Calculated properties

Task: estimate the DFT (r2SCAN) result for CoIMgO6 (P312, trigonal).
Answer: formation energy -1.2 eV/atom

Q: What does r2SCAN+rVV10 give for INa6SSb (F-43m, cubic)?
A: The volume is 29 Å³/atom.

Task: estimate the DFT (r2SCAN) result for Fe2Ga2GeN5 (C2, monoclinic).
Answer: density 5.75 g/cm³, energy above competing phases 57 meV/atom, cohesive energy 4.57 eV/atom and states at Fermi level 0.60 per eV per atom

Q: What does hybrid DFT (HSE06) give for Br2CsGeI (P4bm, tetragonal)?
A: The calculated band gap is 0.8 eV.